First-principles data

1. HfO2 in the tetragonal P42/nmc structure with Sc replacing 6.25% of the cations, charge-balanced by vacancies on 1.56% of the O sites, on a (001) polar-phase template at -3% epitaxial strain, in its own energetically favored orientation, one Hf30Sc2O63 quasirandom configuration: r2SCAN+rVV10 effective coordination number (ECN) of Sc 6.4, mean bond distance of Sc to its bonded neighbours 2.145 Å, effective coordination number (ECN) of Hf 6.6, mean bond distance of Hf to its bonded neighbours 2.123 Å, effective coordination number (ECN) of O 3.4, mean bond distance of O to its bonded neighbours 2.124 Å
2. Sc-doped monoclinic ZrO2 (P21/c) with Sc on 6.25% of cation sites and charge-compensating vacancies on 1.56% of O sites, on a (111) polar-phase template at +1% epitaxial strain, in its own energetically favored orientation, one Zr30Sc2O63 quasirandom configuration: r2SCAN+rVV10 effective coordination number (ECN) of Sc 6.1, mean bond distance of Sc to its bonded neighbours 2.123 Å, effective coordination number (ECN) of Zr 6.6, mean bond distance of Zr to its bonded neighbours 2.133 Å, effective coordination number (ECN) of O 3.4, mean bond distance of O to its bonded neighbours 2.129 Å